Computed values

[r²SCAN] β-gallium oxide hydroxide (space group Pmn21, #31): high-frequency dielectric constant ε_∞ (r2SCAN) = 3.66
[r²SCAN] Si2H2S3 (space group P-421c): high-frequency dielectric constant ε_∞ (r2SCAN) = 3.84
[r²SCAN] Al2TeS2 (space group I41md, #109): high-frequency dielectric constant ε_∞ (r2SCAN) = 5.06
[r²SCAN] strontium yttrium gallium oxide Sr6Y2Ga4O15 (space group P2/c, #13): high-frequency dielectric constant ε_∞ (r2SCAN) = 3.46
[r²SCAN] double perovskite YBa2SbO6: high-frequency dielectric constant ε_∞ (r2SCAN) = 3.95
[r²SCAN] BP4S3Br3 (space group P21/m, #11): high-frequency dielectric constant ε_∞ (r2SCAN) = 4.13